Computed values

Compound; Symmetry; Case; Method; Voronoi spin population of the atom [electrons]
monoclinic HfO2; P21/c; Sc_{Hf}-W_{Hf} pair, charge -1, spin 1, about C1 symmetry, nucleus: Hf with 7 O at 2.05 to 2.25 Å, 3.41 Å from the atom with the most spin; PBEsol on HSE06 geometries; 0.009
4H-SiC; P63mc; Mg on Si's site next to S on C's site, 4H polytype, charge +1, spin 1/2, on the quasi-cubic site of C and the quasi-cubic site of Si, about C1 symmetry, nucleus: C with 3 Si at 1.81 to 1.84 Å and 1 Mg at 2.03 Å, 3.54 Å from the atom with the most spin; r2SCAN on HSE06 geometries; 0.143